First-principles data

When gaseous RuI2 (name: ruthenium diiodide) is calculated with ωB97M-V//ωB97X-D3(BJ), the ground-state 2S + 1 value is 5. When gaseous Mg(allyl)⁺ (cation of: (allyl)magnesium) is calculated with ωB97M-V//ωB97X-D3(BJ), the ground-state 2S + 1 value is 1. We ran ωB97M-V//ωB97X-D3(BJ) on gaseous Rh(cod)⁻ (anion of: (1,5-cyclooctadiene)rhodium) (remark: a ground state's spin is unsure) and found that its ground-state 2S + 1 value is 1. When gaseous TeS⁺ (cation of: tellurium monosulfide) is calculated with ωB97M-V//ωB97X-D3(BJ), the ground-state 2S + 1 value is 2. We ran ωB97M-V//ωB97X-D3(BJ) on gaseous Au(OH)⁺ (cation of: hydroxogold) and found that its ground-state 2S + 1 value is 2. When gaseous MoCl4(NCMe)⁻ (anion of: (acetonitrile)tetrachloromolybdenum) is calculated with ωB97M-V//ωB97X-D3(BJ), the ground-state 2S + 1 value is 4. When gaseous PtF6 is calculated with ωB97M-V//PBE0-D3(BJ) (remark: spin-orbit coupling is treated only roughly), the spin multiplicity of the lowest-energy spin state is 3. When gaseous TaCl2(NMe2) (name: dichloro(dimethylamido)tantalum) is calculated with ωB97M-V//ωB97X-D3(BJ) (remark: a ground state's spin is unsure; spin-contaminated), the ground-state 2S + 1 value is 1.